Calculated properties

We ran r2SCAN on a boron interstitial defect in bixbyite yttrium oxide (remark: the spin is unsure; a lower state may be missing; this charge state isn't settled) and found that its on-site magnetic moment of B in the -2 charge state, integrated over the PAW sphere is 0.20 μ_B.